The (110) surface of Sc4InN5 (I4/mmm) (6.8 Å film) was studied in PBE, where its surface energy equals 1.0 J/m^2.
Within LDA, the (10-10) surface of wurtzite CdTe (P63mc) (8.1 Å film) (remark: doubtful: it includes the strain energy of another functional's geometry) is found to have a surface energy of 0.3 J/m^2.
Within LDA, an AlCu₂InO₄(112̄0) slab (P3̄m1) (thickness t = 7.8 Å) (remark: doubtful: it includes the strain energy of another functional's geometry) is found to have a surface energy of 1.0 J/m^2.
Within SevenNet-l3i5+D3(BJ) (machine-learned potential), the (11-20) surface of MgZnO2 (R-3m) (4.5 Å film) is found to have a surface energy of 2.2 J/m^2.